DFT results

Cd₃MnTe₄ in Pmm2, orthorhombic, (100) facet / r²SCAN+rVV10 / surface energy per unit area 0.41 J m-2
perovskite potassium vanadium trifluoride / r²SCAN / maximum local moment m_max 2.24 μ_B / spontaneous magnetization 0.00 T / min(E_non-FM) − EFM -47 meV per magnetic atom
Cu₂CdGeSeS₃ in Cm, monoclinic, temperature: 300 / Boltzmann equation in the hybrid HSE06 / HSE06-BTE ⟨κl⟩ at 300 K 4.41 W/(m·K) / lowest principal lattice thermal conductivity (LTC) at 300 K from an HSE06 phonon BTE calculation 3.73 W/(m·K) / lattice thermal conductivity anisotropy ratio κ_max/κ_min at 300 K (BTE, HSE06) 1.32 / average phonon broadening relative to mode frequency at 300 K from the BTE with the HSE06 hybrid functional 3.18 % / coherence (tunnelling) conductivity normalised to total κL at 300 K (HSE06 + BTE) 2.66 %
RbOs₂O₆ in Fd-3m, cubic / r²SCAN / C* 33 / lightness in CIE L*a*b* colour space 59 / CIE a* 32 / CIE b* 9 / solar-weighted absorptance of a planar surface 55 % / luminous transmittance in daylight (10 nm film) 74 %